Computed values

1. PdPt3Se3Te (space group #6): MACE-MPA-0 (machine-learned potential) formation energy -0.3 eV/atom
2. In2BiSbS4 (space group #12): PET-OMat-S (machine-learned potential) formation energy -0.3 eV/atom
3. SiSn (space group #160): PBE formation energy 0.2 eV/atom
4. TaNbSb2 (space group #44): PET-MAD-S 1.6 (machine-learned potential) formation energy -0.1 eV/atom
5. Lu2InN3 (space group #71): SevenNet-0+D3(BJ) (machine-learned potential) formation energy -1.4 eV/atom
6. CoFe (space group #38): MACE-MPA-0 (machine-learned potential) formation energy 0.0 eV/atom
7. VSe (space group #194): MS2 (remark: not the ground state; doubtful: it includes the strain energy of another functional's geometry) formation energy -0.8 eV/atom
8. In4PSb3 (space group #25): SCAN (remark: doubtful: it includes the strain energy of another functional's geometry) formation energy -0.2 eV/atom
9. In5GaN6 (space group #25): optB88-vdW (remark: doubtful: it includes the strain energy of another functional's geometry) formation energy -0.2 eV/atom
10. CoNiSn8 (space group #21): optB86b-vdW formation energy -0.1 eV/atom
11. HgCdSeTe (space group #160): r2SCAN (remark: doubtful: it includes the strain energy of another functional's geometry) formation energy -0.3 eV/atom
12. LaAg2 (space group #191): SCAN (remark: doubtful: it includes the strain energy of another functional's geometry) formation energy -0.3 eV/atom
13. La5ScO9 (space group #156): AM05 formation energy -3.4 eV/atom
14. BaAg5 (space group #191): MACE-MPA-0 (machine-learned potential) formation energy -0.1 eV/atom
15. rutile TiO2: r2SCAN+rVV10 (remark: doubtful: it includes the strain energy of another functional's geometry) formation energy -3.4 eV/atom [expt.: formation enthalpy -3.26 eV/atom (rutile, 298 K)]
16. Pt3NiSiGe3 (space group #6): PET-OMat-S (machine-learned potential) formation energy -0.5 eV/atom
17. ScNbGe4 (space group F222): r2SCAN (remark: doubtful: it includes the strain energy of another functional's geometry) formation energy -0.4 eV/atom
18. CdAuAlSe4 (space group R3m): MACE-MPA-0 (machine-learned potential) formation energy -0.4 eV/atom
19. B5N2P2As (space group #8): PBE formation energy -0.2 eV/atom
20. VNbC2 (space group #187): PBEsol formation energy -0.3 eV/atom
21. HgGa2S4 (space group #40): PW91 (remark: doubtful: it includes the strain energy of another functional's geometry) formation energy -0.5 eV/atom
22. K2SiO3 (space group #36): revPBE (remark: doubtful: it includes the strain energy of another functional's geometry) formation energy -2.2 eV/atom [expt.: K2SiO3 (phase not stated): formation enthalpy -365.9 kcal/mol (298 K)]
23. LaLuAl2O6 (space group Imm2): PBE formation energy -3.3 eV/atom
24. Sb2Ti2O7 (space group #227): r2SCAN formation energy -2.3 eV/atom
25. 3R-GaSe: r2SCAN+D3(BJ) formation energy -0.7 eV/atom [expt.: GaSe (phase not stated): formation enthalpy -161.2 kJ/mol, or -0.8354 eV/atom]
26. NbP (space group #194): PBEsol formation energy -0.7 eV/atom
27. BiSbAs2O8 (space group #6): rVV10 formation energy -1.4 eV/atom
28. HfZr3Si4 (space group #59): optB88-vdW (remark: doubtful: it includes the strain energy of another functional's geometry) formation energy -0.5 eV/atom
29. SnGe4SiN8 (space group R3m): PET-OMAD-S (machine-learned potential) formation energy -0.3 eV/atom
30. La2In2N3F3 (space group #6): SevenNet-l3i5+D3(BJ) (machine-learned potential) formation energy -1.8 eV/atom
31. ScYAlN3 (space group #156): PBEsol formation energy -1.6 eV/atom
32. CdZnSn4O10 (space group #38): LDA formation energy -1.7 eV/atom